tetragonal Pd$_{3}$RhCa$_{2}$Ge$_{4}$ (P$\bar{4}$m2) / PET-OMat-S (machine-learned potential) / bulk modulus B$_{0}$ 91 GPa
perovskite YGaO3 (Pnma) / GGA-PBEsol / bulk modulus B$_{0}$ 193 GPa
monoclinic InAgMgS$_{3}$ (Cm) / GGA-PBEsol / bulk modulus B$_{0}$ 60 GPa
monoclinic NbHfSe$_{3}$Te (Pm) / rVV10 / bulk modulus B$_{0}$ 37 GPa
orthorhombic Al$_{4}$CuPdCa$_{2}$ (Amm2) / GGA-PBEsol / bulk modulus B$_{0}$ 63 GPa
tetragonal Pt$_{4}$RhCuTi$_{6}$ (I4/mmm) / PET-OMAD-S (machine-learned potential) / bulk modulus B$_{0}$ 182 GPa
monoclinic AcLi$_{3}$AsP (C2/m) / HISS / bulk modulus B$_{0}$ 55 GPa
Ba3Mg2Zn (P4/mmm) / GGA-PBEsol / bulk modulus B$_{0}$ 20 GPa